Simulation summary

* BiVSe4 (Cm), at 1 GPa: PBE+D3(BJ) lattice constant a 11.69 Å, lattice constant b 3.528 Å, lattice constant c 6.718 Å, density 7.057 g/cm³, mean distance to the nearest neighbour 2.547 Å, shortest distance from Bi to its first shell of neighbours 2.875 Å
* V6AlSb (Pm-3), +3% biaxial strain in the (111) plane: PBE lattice constant a 4.916 Å, density 6.371 g/cm³, mean distance to the nearest neighbour 2.466 Å, shortest distance from Al to its first shell of neighbours 2.725 Å, longest distance from Al to its first shell of neighbours 2.733 Å, strain normal to the (111) plane -3.804 %